Within HISS, H interstitial adjacent to the In-terminated InP(001)/HfO2 interface (4.5 Å into the InP from interface 2, the lower cation-terminated (001) face of InP against HfO2, bonded to 1 H at charge +1, bonded to 1 In at charge -1) (remark: one site in one model; shallow levels aren't counted; the defect moves or rebonds away from this site; its depth differs with its charge) is found to have a charge state with the lowest formation energy at every Fermi level in the InP gap of 1 e.